Computed values

Formula & Case & Theory & Remark & Result \\
\hline
binding of the C5H10NO2S⁻ anion to [Cu(H2O)6]²⁺ yielding [Cu(C5H10NO2S)(H2O)3]⁺ + 3 H2O in water & ligand, in any protonation state: L-methioninate & ωB97M-V/C-PCM//B3LYP-D4 with no outer waters & the same calculation in ωB97M-V/SMD missed its lab check & log10 of the binding constant at 25 °C 24.2 \\
complex formation step C3H4N2 + [Co(H2O)6]³⁺ ⇌ [Co(C3H4N2)(H2O)5]³⁺ + H2O in aqueous medium & ligand, in any protonation state: imidazole & r2SCAN-D4/SMD//B3LYP-D4 with no outer waters & the same calculation in ωB97M-V/SMD missed its lab check; the method's mean absolute error on like measurements is 10.1 log units; a species may have a lower form & log10 of the binding constant at 25 °C 10.5 \\
CN⁻ binding to [In(H2O)6]³⁺ in water (giving [In(CN)(H2O)5]²⁺ + H2O) & ligand, in any protonation state: cyanide & ωB97M-V/C-PCM//B3LYP-D4 with no outer waters & the same calculation in ωB97M-V/SMD missed its lab check & log10 of the binding constant at 25 °C 18.5 \\
aqueous equilibrium [Ce(H2O)9]⁴⁺ + C6H5O7³⁻ ⇌ [Ce(C6H5O7)(H2O)5]⁺ + 4 H2O & ligand, in any protonation state: citrate & r2SCAN-D4/SMD//B3LYP-D4 with 12 explicit outer waters & the same calculation in ωB97M-V/SMD missed its lab check; the method's mean absolute error on like measurements is 2.9 log units & log10 of the binding constant at 25 °C 26.1 \\
aqueous complexation of [Mn(H2O)6]³⁺ with the dianion C2H6O7P2²⁻ yielding [Mn(C2H6O7P2)(H2O)4]⁺ plus 2 H2O & ligand, in any protonation state: 1-hydroxyethane-1,1-diphosphonate & ωB97M-V/C-PCM//B3LYP-D4 with no outer waters & the same calculation in ωB97M-V/SMD missed its lab check & log10 of the binding constant at 25 °C 45.0 \\
aqueous equilibrium [Y(C3H2O4)(H2O)5]⁺ + C3H2O4²⁻ ⇌ [Y(C3H2O4)2(H2O)5]⁻ & ligand, in any protonation state: malonate & ωB97M-V/SMD//B3LYP-D4 with no outer waters & this method missed its lab check; the method's mean absolute error on like measurements is 9.3 log units & log10 of the binding constant at 25 °C 9.1; standard Gibbs energy of reaction at 25 °C -52.1 kJ/mol \\
the aqueous equilibrium [Cd(CH2N5)(H2O)5]⁺ + CH2N5⁻ ⇌ [Cd(CH2N5)2(H2O)4] + H2O & ligand, in any protonation state: 5-aminotetrazolate & PBE0-D3(BJ)/SMD//B3LYP-D4 with no outer waters & the same calculation in ωB97M-V/SMD missed its lab check; the method's mean absolute error on like measurements is 10.0 log units & log10 of the binding constant at 25 °C 5.2 \\
[Ir(H2O)6]³⁺(aq) + C2H8N2(aq) ⇌ [Ir(C2H8N2)(H2O)4]³⁺(aq) + 2 H2O & ligand, in any protonation state: ethylenediamine & r2SCAN-D4/SMD//B3LYP-D4 with 12 explicit outer waters & the same calculation in ωB97M-V/SMD missed its lab check; the method's mean absolute error on like measurements is 2.9 log units; a structure keeps a stray imaginary mode & log10 of the binding constant at 25 °C 26.8 \\
reaction of the [Sc(C3H2O4)(H2O)4]⁺ cation with the C3H2O4²⁻ dianion in water to produce [Sc(C3H2O4)2(H2O)2]⁻ plus 2 H2O & ligand, in any protonation state: malonate & ωB97M-V/SMD//B3LYP-D4 with no outer waters & this method missed its lab check; the method's mean absolute error on like measurements is 9.3 log units & log10 of the binding constant at 25 °C 17.0; standard Gibbs energy of reaction at 25 °C -96.8 kJ/mol \\
solution-phase equilibrium C2H8N2 + [Zn(C2H8N2)2(H2O)2]²⁺ ⇌ [Zn(C2H8N2)3]²⁺ + 2 H2O (solvent: water) & ligand, in any protonation state: ethylenediamine & PBE0-D3(BJ)/SMD//B3LYP-D4 with no outer waters & the same calculation in ωB97M-V/SMD missed its lab check; the method's mean absolute error on like measurements is 10.0 log units & log10 of the binding constant at 25 °C 8.6 \\
reaction [Co(H2O)6]²⁺ + C6H6NO6³⁻ ⇌ [Co(C6H6NO6)(H2O)2]⁻ + 4 H2O in aqueous solution & ligand, in any protonation state: nitrilotriacetate & PBE0-D3(BJ)/SMD//B3LYP-D4 with no outer waters & the same calculation in ωB97M-V/SMD missed its lab check; the method's mean absolute error on like measurements is 10.0 log units & log10 of the binding constant at 25 °C 31.7 \\
the aqueous equilibrium [Cd(C3H4N2)(H2O)5]²⁺ + C3H4N2 ⇌ [Cd(C3H4N2)2(H2O)4]²⁺ + H2O & ligand, in any protonation state: pyrazole & ωB97M-V/SMD//B3LYP-D4 with 12 explicit outer waters & this method missed its lab check; the method's mean absolute error on like measurements is 2.5 log units & log10 of the binding constant at 25 °C 2.8; standard Gibbs energy of reaction at 25 °C -16.2 kJ/mol \\
the aqueous equilibrium [Au(C3H4N2)(H2O)3]³⁺ + C3H4N2 ⇌ [Au(C3H4N2)2(H2O)2]³⁺ + H2O & ligand, in any protonation state: imidazole & ωB97M-V/SMD//B3LYP-D4 with 12 explicit outer waters & this method missed its lab check; the method's mean absolute error on like measurements is 2.5 log units & log10 of the binding constant at 25 °C 11.3; standard Gibbs energy of reaction at 25 °C -64.4 kJ/mol \\
CH2N5⁻ binding to [Ir(H2O)6]³⁺ in water (giving [Ir(CH3N5)(OH)(H2O)4]²⁺ + H2O) & ligand, in any protonation state: 5-aminotetrazolate & ωB97M-V/SMD//B3LYP-D4 with 12 explicit outer waters & this method missed its lab check; the method's mean absolute error on like measurements is 2.5 log units; a structure keeps a stray imaginary mode & log10 of the binding constant at 25 °C 10.7; standard Gibbs energy of reaction at 25 °C -61.3 kJ/mol \\
reaction of aqueous Co(H2PO4)2(H2O)4 with H2PO4⁻ to form Co(H2PO4)3(H2O)3⁻ and H2O & ligand, in any protonation state: phosphate & LC-ωPBE-D3(BJ)/SMD//B3LYP-D4 with no outer waters & the same calculation in ωB97M-V/SMD missed its lab check; the method's mean absolute error on like measurements is 10.4 log units & log10 of the binding constant at 25 °C 4.6 \\